With DFT-r2SCAN, we obtain for Nb6Li5O18 (space group #1) a mean Bader charge (Li) of 0.91 e, a mean Bader charge (Nb) of 2.88 e and a mean Bader charge (O) of -1.21 e.
Calculations on NASICON-type LiZr2P3O12 (space group #167) with DFT-r2SCAN yield a mean Bader charge (Li) of 0.94 e, a mean Bader charge (Zr) of 2.81 e, a mean Bader charge (P) of 3.91 e and a mean Bader charge (O) of -1.53 e.
Calculations on Ga2MgLa (space group #62) with DFT-r2SCAN yield a mean Bader charge (La) of 1.42 e, a mean Bader charge (Mg) of 1.41 e and a mean Bader charge (Ga) of -1.42 e.
With DFT-r2SCAN, we obtain for Sc2MnRb2S6 (space group #12) a mean Bader charge (Rb) of 0.83 e, a mean Bader charge (Mn) of 1.39 e, a mean Bader charge (Sc) of 1.88 e and a mean Bader charge (S) of -1.13 e.